When Rh2Al3 (P-3m1) is calculated with OFR2 (remark: doubtful: it includes the strain energy of another functional's geometry), the energy relative to the I4/mmm structure is 33.50 meV/atom.

We ran r²SCAN+SOC on PuGa (Pm-3m) (remark: doubtful: it includes the strain energy of another functional's geometry) and found that its energy relative to the I4/mmm structure is 79.32 meV/atom.